According to r2SCAN+rVV10, a surface O atom (bonded to Si, and to Mn of the adsorbate; 0.2 Å below the adsorbate-free surface's top heavy atom) beside the adsorbed product of the step O-H* + Mn(MeCp)(CO)3 → O-Mn(CO)3* + MeCpH on α-cristobalite SiO2(101) with 4.9 single silanols per nm² (coverage 0.61 per nm²) (remark: the product may have lower forms) has an O-Si bond distance of 1.59 angstrom and a distance from surface O to the bonded Mn atom of the adsorbate of 1.82 angstrom.

At the DD-PBE0 + transition-state theory with r2SCAN prefactors level, vacant O site in amorphous In–Sn–Zn oxide (In:Sn:Zn = 3:1:2) (avg. over sites) (remark: a learned potential made the glass; not checked against measurements) shows a log10 rate constant (s⁻¹) at 100 °C for the lowest-barrier vacancy migration step, q = +2 of 4.1.

At the HSE06 level, interstitially incorporated O close to where the SiO₂ film meets the 4H-SiC(1-100) substrate (0.0 Å into 4H-SiC from interface 2, configuration with 1 C + 1 Si neighbours in the +1 state and 2 Si neighbours in the -2 state) (remark: one site in one model; the defect moves or rebonds away from this site; this method missed its lab check) shows a trap energy E_T − E_V for the 0/-2 transition, with E_V of 4H-SiC of 2.67 eV, a 0/-2 charge-transition level with respect to the 4H-SiC CBM, positive below it of 0.47 eV, a Fermi level above the amorphous SiO₂ VBM at which charge states 0 and -2 have equal formation energy of 5.17 eV and an E_C − E_t (0/-2, a-SiO₂) of 2.31 eV.

At the harmonic transition-state theory on rev-vdW-DF2 level, the reaction Al(C2H5)* + H* → Al* + C2H6* on Al/Cu-terminated η2-CuAl(001) (axes b < c < a) (remark: this method missed its lab check on barriers) shows a log10 of the site-normalized backward rate constant in s⁻¹ at unit coverages, 300 °C of 0.3.

At the G0W0@ωB97X-D3(BJ)//ωB97X-D3(BJ) level, gaseous GaCl2(PH3) (name: dichloro(phosphine)gallium) (remark: not checked against measurements) shows a binding energy of the occupied level numbered 7 from the HOMO, degenerate sets counted once of 12.3 eV, a binding energy of the occupied level numbered 8 from the HOMO, degenerate sets counted once of 12.4 eV, a binding energy of the occupied level numbered 9 from the HOMO, degenerate sets counted once of 12.6 eV, a binding energy of the occupied level numbered 10 from the HOMO, degenerate sets counted once of 15.0 eV, a binding energy of the occupied level numbered 11 from the HOMO, degenerate sets counted once of 15.3 eV and a binding energy of the occupied level numbered 12 from the HOMO, degenerate sets counted once of 15.4 eV.

At the HSE06+D3(BJ) level, an O vacancy near the interface between amorphous HfO₂ and monolayer WSe₂, HfO₂ on top (within a-HfO₂, 3.2 Å beyond interface 1, first shell of 3 Hf) (remark: one site in one model; the defect moves or rebonds away from this site; this method missed its lab check) shows a CTL (+1/0) referenced to the VBM of single-layer WSe₂ of 1.70 eV, an E_C − ε(+1/0) for monolayer WSe₂ of 0.05 eV, a Fermi level above the amorphous HfO₂ VBM at which charge states +1 and 0 have equal formation energy of 4.05 eV and an E_C − E_t (+1/0, a-HfO₂) of 1.51 eV.

According to harmonic transition-state theory on RPBE//rev-vdW-DF2, the reaction Sc(cyclo[C(CH2)CHCHCHCH])(MeCp)2* → Sc(MeCp)2* + cyclo[C(CH2)CHCHCHCH]* on Sc/Si-terminated ScSi(010) (axes c < a < b) has a log10 of the site-normalized backward rate constant in s⁻¹ at unit coverages, 300 °C of 3.5.

According to HSE06, the Al adatom adsorbed above the outer Se atomic plane of free-standing monolayer Janus 2H-WSSe (remark: such sites, shapes and spins missed their lab check) has a height of the Al atom above the outermost atomic plane (q = 0) of 2.20 angstrom, an atomic charge of Al by Bader partitioning, total charge 0 of 0.56 e, a nearest-neighbor Al–Se distance in charge state -1 of 2.64 angstrom, a height of the Al atom above the outermost atomic plane (q = -1) of 2.12 angstrom and an atomic charge of Al by Bader partitioning, total charge -1 of 0.56 e.

According to PBE0-D3(BJ)/SMD//B3LYP-D4 with no outer waters, the aqueous conversion of [Hf(C5H9NO2)(OH)4(H2O)] (octahedral, singlet, ligand bound by 1 carboxyl O, protonated at amine N) to [Hf(C5H8NO2)(OH)3(H2O)2] (pentagonal bipyramidal, singlet, ligand bound by 1 amine N and 1 carboxyl O) (balanced by liquid water; ligand, in any protonation state: L-prolinate) (remark: not checked against measurements) has a ΔG°(25 °C) of 20.5 kJ/mol.

According to HSE06 on r2SCAN geometries, an O atom (bonded to 2 In and 2 Zn; 3.92 Å from the defect) at interstitial H (charge -1; as H on metal; nearest metals Zn at 1.7 Å, In at 1.9 Å, Zn at 2.6 Å, In at 3.2 Å and In at 3.3 Å) in In-Ga-Zn oxide (amorphous, 5:1:3 metal atomic ratio) (remark: such values missed their lab check; a learned potential made the glass; usually not the lowest form at this charge; includes a lasting rearrangement of the glass) has a ¹⁷O quadrupolar coupling constant C_Q of -2.20 MHz.

At the RPBE at r2SCAN's lattice level, Al on Zn's site next to a vacancy of Te in ZnTe (space group F-43m) (charge +1, Cs symmetry, local vibrational mode: the 2nd highest of 4) (remark: the structure may be metastable in r2SCAN) shows a vibrational wavenumber in the harmonic approximation using a cell with 64 sites and a single k point of 261 cm-1.

According to HISS, a native O interstitial (Oᵢ) in β-gallium oxide (space group C2/m) (spin magnetic moments of 1 and 0 μB in charge states -1 and -2, respectively, metastable in charge state -2) (remark: one charge is never the lowest (negative U); one vibration describes it poorly; such values missed their lab check) has a Huang–Rhys factor in charge state -1, starting from the geometry of charge state -2 of 100, a ħΩ (charge -1, -1/-2 configuration coordinate) of 20 meV, a Huang–Rhys factor in charge state -2, starting from the geometry of charge state -1 of 67 and a ħΩ (charge -2, -1/-2 configuration coordinate) of 35 meV.

At the collision theory for hard spheres 5 Å across level, the gas-phase reaction Rh(Me-amd)(CO) + SiH₂Cl₂ → RhH(Me-amd)(SiHCl₂)(CO) (Me-amd: N,N'-dimethylacetamidinate) (remark: not checked against measurements; no saddle was found, and the real rate may be far lower; may be far slower at low pressure) shows an upper bound on log10(k_∞/cm³ molecule⁻¹ s⁻¹) at 100 °C of -9.6, an upper bound on log10(k_∞/cm³ molecule⁻¹ s⁻¹) at 200 °C of -9.5, an upper bound on log10(k_∞/cm³ molecule⁻¹ s⁻¹) at 300 °C of -9.5 and an upper bound on log10(k_∞/cm³ molecule⁻¹ s⁻¹) at 400 °C of -9.4.

According to LC-ωPBE-D3(BJ)/SMD//B3LYP-D4 with no outer waters, the aqueous conversion of [Ru(C10H12N2O8)(OH)]²⁻ (octahedral, doublet, ligand bound by 2 amine N and 3 carboxyl O) to [Ru(C10H12N2O8)(OH)(H2O)]²⁻ (octahedral, doublet, ligand bound by 2 amine N and 2 carboxyl O) (balanced by liquid water; ligand, in any protonation state: ethylenediaminetetraacetate) (remark: not checked against measurements) has a ΔG°(25 °C) of 21.7 kJ/mol.

According to r²SCAN, AlP (F-43m) with Te on 3.12% of the P sites (7.6×10²⁰ cm⁻³) (periodic array of neutral dopants, at the undoped r2SCAN lattice, no spin-orbit coupling) (remark: not checked against measurements) has a number of conduction electrons per impurity atom of 1.

At the HSE06 on r2SCAN+rVV10 geometries level, tetragonal (P42/nmc) Hf0.5Zr0.5O2 with Ba on 3.12% of the cation sites and compensating vacancies on 1.56% of the O sites (clamped to the polar phase's (001) plane at +2% biaxial strain, in its own lowest orientation, one quasi-random Zr16Hf15BaO63 cell) (remark: not checked against measurements; the tetragonal cell is distorted, and is tetragonal only on average) shows a HOMO energy relative to the polar Pca2_1 film, anion-aligned of -0.15 eV and a CBM position referenced to the CBM of the polar Pca21 film, using anion alignment of 0.41 eV.

According to transition-state theory on RPBE//r2SCAN+rVV10, the etch step (*Ge)SiH(OH)2 + H2O(g) → *GeH + SiH(OH)3(g) (H2O breaking the last Si-Ge back bond) on (111)-oriented germanium in which every top surface atom carries one H atom (periodic slab with a lateral area of 1.25 nm²) (remark: r2SCAN+rVV10 missed its lab check on barriers) has a log10 of the forward rate per vacant site (s⁻¹) from the gas at a reactant partial pressure of 1 Torr and 25 °C of -15.4, a log10 of the forward rate per vacant site (s⁻¹) from the gas at a reactant partial pressure of 1 Torr and 250 °C of -7.9 and a log10 of the forward rate per vacant site (s⁻¹) from the gas at a reactant partial pressure of 1 Torr and 600 °C of -3.8.

At the DD-PBE0 on HSE06 geometries level, a Ge–N defect pair (Ge_Al–Nᵢ) in wurtzite aluminum nitride (space group P6₃mc) (charge +1, spin 1/2, about Cs symmetry, nucleus: N with 1 N at 1.34 Å and 3 Al at 1.85 to 2.22 Å, part of the defect, 1.34 Å from the atom with the most spin) shows a ¹⁴N Fermi contact hyperfine constant of 4.72 MHz, a dipolar hyperfine coupling T of ¹⁴N (A∥ = A_iso + 2T) of 16.1 MHz, a ¹⁴N NQCC of -4.81 MHz and a site spin magnetisation (Voronoi-cell integration) of 0.261 electrons.

According to HSE06, O_i near the SiO₂/Si₃N₄ interface (1.4 Å from interface 2 on the amorphous Si₃N₄ side, Fermi level at the a-Si₃N₄ VBM, O₂ molecules as reference, 2 Si neighbours (q = +2), 2 Si neighbours (q = -2)) (remark: one site in one model; not checked against measurements) has an E_f (q = 0) of -0.13 eV.

At the GGA-PBEsol level, Zn₀.₆₇Mg₀.₃₃O:Ca (16.7 cat%), layered hexagonal structure with the layers fixed flat (σ = 0, single SQS configuration, Zn₂₄Mg₁₆Ca₈O₄₈) (remark: not checked against measurements) shows a ΔE relative to wurtzite of 22.3 meV per formula unit.

At the r2SCAN+rVV10 level, a substrate-free cubic CeO₂ film (Fm-3m fluorite phase, (100) orientation, 6 cation layers) (uncapped, lattice free to relax in plane, pre-relaxation areas) (remark: not checked against measurements) shows a mean bond distance from surface O to its 2 nearest-neighbor cations of 2.14 angstrom, an average Bader charge of 2-fold coordinated surface O of -1.11 e, a mean bond distance from surface O to its 4 nearest-neighbor cations of 2.36 angstrom and an average Bader charge of 4-fold coordinated surface O of -1.23 e.

According to harmonic transition-state theory on RPBE//rev-vdW-DF2, the reaction H2* → 2 H* on Si-terminated TaSi2(10-12) precovered with 15.7 H per nm² (1.53 nm² cell) (remark: the layer has a lower arrangement that the search missed; the surface itself rearranges; counts from the reactant's rearranged layer; the search may have missed a lower arrangement of the layer; DFT didn't follow the whole path) has a decadic logarithm of the reactive sticking coefficient at 300 °C in the absence of blocking by the layer of -12.8.

According to harmonic transition-state theory on optB88-vdW//rev-vdW-DF2, the dissociation N₂O* → NO* + N* on the Mo(110) surface precovered with 1.1 toluene molecules per nm² (simulation cell of 1.75 nm² in the surface plane) (remark: the same calculation in rev-vdW-DF2 missed its lab check on clean surfaces' barriers; an adsorbed state may be short-lived; it may split as it lands) has a log10 of the forward rate constant in s⁻¹ at 200 °C of 13.0, a log10 of the forward rate constant in s⁻¹ at 300 °C of 13.1 and a log10 of the forward rate constant in s⁻¹ at 400 °C of 13.1.

At the ωB97X-D3(BJ) level, the gas-phase ligand exchange Cu(P(CH3)3)(acac) + BH3 → CuH(P(CH3)3) + BH2OC(CH3)(CHC(CH3)(O)) (acac: acetylacetonate) shows a newly formed Cu–H bond distance in product 1 of 1.54 angstrom, a Mayer bond order of the new Cu-H bond in the first product of 0.95, a q_Hirshfeld(Cu) in product 1 of 0.06 e, a new B–O bond length in the second product of 1.53 angstrom, a Mayer bond order (MBO) of the newly formed B–O bond in the second product of 1.58 and a Hirshfeld charge on B in the second product of 0.06 e.